We ran r2SCAN meta-GGA on FeCrP [#62] and found that its mean phonon frequency (Cr) is 223 cm-1, its mean phonon frequency (Fe) is 285 cm-1 and its mean phonon frequency (P) is 373 cm-1.
When AlAuTe₂ [#72] is calculated with r2SCAN+rVV10, the mean phonon frequency (Au) is 62 cm-1, the mean phonon frequency (Al) is 276 cm-1 and the mean phonon frequency (Te) is 113 cm-1.
We ran r2SCAN meta-GGA on T2-Al₂MgC₂ and found that its mean phonon frequency (Mg) is 243 cm-1, its mean phonon frequency (Al) is 394 cm-1 and its mean phonon frequency (C) is 568 cm-1.
When Sr2GdCu2RuO8 [P4/mbm] is calculated with r2SCAN meta-GGA, the mean phonon frequency (Sr) is 118 cm-1, the mean phonon frequency (Gd) is 128 cm-1, the mean phonon frequency (Cu) is 230 cm-1, the mean phonon frequency (Ru) is 249 cm-1 and the mean phonon frequency (O) is 379 cm-1.
When PtMgTeO₆ [#102] is calculated with r2SCAN meta-GGA, the mean phonon frequency (Mg) is 357 cm-1, the mean phonon frequency (Pt) is 205 cm-1, the mean phonon frequency (Te) is 254 cm-1 and the mean phonon frequency (O) is 491 cm-1.
We ran r2SCAN meta-GGA on Al₃Sr₃N₅ [#2] and found that its mean phonon frequency (Sr) is 139 cm-1, its mean phonon frequency (Al) is 425 cm-1 and its mean phonon frequency (N) is 489 cm-1.
We ran r2SCAN+U on FeBa₂As₂O₆ [#12] and found that its mean phonon frequency (Ba) is 101 cm-1, its mean phonon frequency (Fe) is 187 cm-1, its mean phonon frequency (As) is 247 cm-1 and its mean phonon frequency (O) is 368 cm-1.
We ran r2SCAN meta-GGA on stannite CdCu₂GeSe₄ and found that its mean phonon frequency (Cu) is 116 cm-1, its mean phonon frequency (Cd) is 96 cm-1, its mean phonon frequency (Ge) is 190 cm-1 and its mean phonon frequency (Se) is 155 cm-1.
We ran r2SCAN meta-GGA on Ho2Te4O11 [C2/c] and found that its mean phonon frequency (Ho) is 132 cm-1, its mean phonon frequency (Te) is 186 cm-1 and its mean phonon frequency (O) is 417 cm-1.
We ran r2SCAN+rVV10 on Ga₂SiTe [#122] and found that its mean phonon frequency (Ga) is 155 cm-1, its mean phonon frequency (Si) is 322 cm-1 and its mean phonon frequency (Te) is 114 cm-1.
We ran r2SCAN meta-GGA on rock-salt CrN [Fm-3m] and found that its mean phonon frequency (Cr) is 279 cm-1 and its mean phonon frequency (N) is 530 cm-1.
When Al3O3(PO4) [R3m] is calculated with r2SCAN meta-GGA, the mean phonon frequency (Al) is 441 cm-1, the mean phonon frequency (P) is 676 cm-1 and the mean phonon frequency (O) is 541 cm-1.
We ran r2SCAN meta-GGA on Ru₂CuO₆ [#136] and found that its mean phonon frequency (Cu) is 213 cm-1, its mean phonon frequency (Ru) is 252 cm-1 and its mean phonon frequency (O) is 441 cm-1.
We ran r2SCAN+U+rVV10 on K3VBr6 [R-3c] and found that its mean phonon frequency (K) is 106 cm-1, its mean phonon frequency (V) is 213 cm-1 and its mean phonon frequency (Br) is 97 cm-1.
We ran r2SCAN meta-GGA on CoYC [#131] and found that its mean phonon frequency (Y) is 159 cm-1, its mean phonon frequency (Co) is 209 cm-1 and its mean phonon frequency (C) is 579 cm-1.
We ran r2SCAN+U on MnFe₂Sb₂P₆O₂₄ [#148] and found that its mean phonon frequency (Mn) is 128 cm-1, its mean phonon frequency (Fe) is 255 cm-1, its mean phonon frequency (Sb) is 248 cm-1, its mean phonon frequency (P) is 648 cm-1 and its mean phonon frequency (O) is 516 cm-1.